Simulation summary

[RPBE on r2SCAN geometries] Sn_i in amorphous Ta₂N, atom relaxed after insertion at the largest voids, unweighted mean over sites (remark: the same calculation in r2SCAN missed its lab check; a learned potential made the glass; the glass settled further at some sites; single hops understate the barrier to diffusion): smallest single-jump activation barrier = 1.97 eV, E_sol(TS) of the lowest-barrier hop, ref. bulk Sn = 3.13 eV
[r2SCAN+rVV10] Ce-doped polar orthorhombic Hf₀.₅Zr₀.₅O₂ (Pca2₁) with Ce on 9.38% of cation sites, unstressed, disorder represented by a single Zr₁₅Hf₁₄Ce₃O₆₄ quasirandom cell (remark: not checked against measurements): orientationally averaged ε∞ = 5.10
[DFT-HSE06] vacant O site near the boundary between non-crystalline HfO₂ and non-crystalline InGaZnO₄, a-HfO₂ side, 1.8 Å from interface 1, site with 3 Hf nearest neighbors, Fermi level at the valence band maximum of a-InGaZnO₄, O₂ molecule reference (remark: one site in one model; a lower structure may be missing; not checked against measurements): formation energy, charge state +2 = -2.00 eV
[ωB97X-D3(BJ)] gaseous Ti(C5Me5)⁺, triplet, cation of: (pentamethylcyclopentadienyl)titanium: Hirshfeld charge on Ti = 0.73 e, Hirshfeld charge on the pentamethylcyclopentadienyl ligand = 0.27 e, Hirshfeld spin on Ti = 1.87, Hirshfeld spin population on the pentamethylcyclopentadienyl ligand = 0.13